Calculated properties

We ran r2SCAN+rVV10 on NaTlHgCl$_4$ (P2$_1$/m) and found that its mean Bader charge on sodium atoms is 0.89 e, its mean Bader charge on thallium atoms is 0.78 e, its mean Bader charge on mercury atoms is 0.84 e and its mean Bader charge on chlorine atoms is -0.63 e.

When GdBiO$_3$ (R$\bar{3}$) is calculated with r²SCAN, the mean Bader charge on gadolinium atoms is 2.14 e, the mean Bader charge on bismuth atoms is 1.88 e and the mean Bader charge on oxygen atoms is -1.34 e.

When Ag$_2$HgSI$_2$ (Cmc2$_1$) is calculated with r2SCAN+rVV10, the mean Bader charge on silver atoms is 0.37 e, the mean Bader charge on mercury atoms is 0.55 e, the mean Bader charge on sulfur atoms is -0.51 e and the mean Bader charge on iodine atoms is -0.39 e.

When Y$_2$Mg$_3$Ni$_2$ (C2/m) is calculated with r²SCAN, the mean Bader charge on yttrium atoms is 1.45 e, the mean Bader charge on magnesium atoms is 0.72 e and the mean Bader charge on nickel atoms is -2.53 e.

We ran r2SCAN+rVV10 on zinc hexathiohypodiphosphate (P$\bar{1}$) and found that its mean Bader charge on zinc atoms is 0.97 e, its mean Bader charge on phosphorus atoms is 1.35 e and its mean Bader charge on sulfur atoms is -0.77 e.

We ran r²SCAN on MgIn12Ga6 (R-3) and found that its mean Bader charge on magnesium atoms is 1.41 e, its mean Bader charge on indium atoms is -0.03 e and its mean Bader charge on gallium atoms is -0.18 e.

We ran r²SCAN on Laves phase U$_2$Fe$_3$Ge and found that its mean Bader charge on uranium atoms is 0.79 e, its mean Bader charge on iron atoms is -0.26 e and its mean Bader charge on germanium atoms is -0.82 e.

We ran r2SCAN+rVV10 on C$_{13}$H$_{20}$O$_2$ (Cc) and found that its mean Bader charge on carbon atoms is 0.10 e, its mean Bader charge on hydrogen atoms is 0.05 e and its mean Bader charge on oxygen atoms is -1.14 e.

When Mg$_6$Pd$_2$Pt (P$\bar{3}$m1) is calculated with r²SCAN, the mean Bader charge on magnesium atoms is 1.48 e, the mean Bader charge on palladium atoms is -3.12 e and the mean Bader charge on platinum atoms is -2.61 e.

We ran r2SCAN+U on Ta$_3$W(PO$_4$)$_6$ (R3) and found that its mean Bader charge on tantalum atoms is 3.18 e, its mean Bader charge on tungsten atoms is 2.25 e, its mean Bader charge on phosphorus atoms is 3.92 e and its mean Bader charge on oxygen atoms is -1.47 e.

When RbSbH$_2$Cl$_8$ (P$\bar{1}$) is calculated with r2SCAN+rVV10, the mean Bader charge on rubidium atoms is 0.90 e, the mean Bader charge on antimony atoms is 2.37 e, the mean Bader charge on hydrogen atoms is 0.37 e and the mean Bader charge on chlorine atoms is -0.50 e.

We ran r²SCAN on NaCaNi (P$\bar{3}$m1) and found that its mean Bader charge on sodium atoms is 0.31 e, its mean Bader charge on calcium atoms is 0.84 e and its mean Bader charge on nickel atoms is -1.15 e.

When Ca$_2$MgAg$_4$Zn$_3$ (P$\bar{4}$m2) is calculated with r²SCAN, the mean Bader charge on calcium atoms is 1.43 e, the mean Bader charge on magnesium atoms is 1.45 e, the mean Bader charge on silver atoms is -0.91 e and the mean Bader charge on zinc atoms is -0.22 e.

We ran r²SCAN on WMoCr$_4$ (F$\bar{4}$3m) and found that its mean Bader charge on tungsten atoms is -0.15 e, its mean Bader charge on molybdenum atoms is 0.17 e and its mean Bader charge on chromium atoms is 0.00 e.

We ran r2SCAN+rVV10 on Tl$_3$Np$_2$VSe$_6$ (C2/m) and found that its mean Bader charge on thallium atoms is 0.56 e, its mean Bader charge on neptunium atoms is 1.80 e, its mean Bader charge on vanadium atoms is 1.29 e and its mean Bader charge on selenium atoms is -1.09 e.

When Mn$_2$FeN$_2$ (I4/mmm) is calculated with r²SCAN, the mean Bader charge on manganese atoms is 1.32 e, the mean Bader charge on iron atoms is 0.54 e and the mean Bader charge on nitrogen atoms is -1.58 e.